Computed values

HfMoNb in I4mm | HSE06 (remark: doubtful: it includes the strain energy of another functional's geometry) | formation energy per atom: -0.04 eV/atom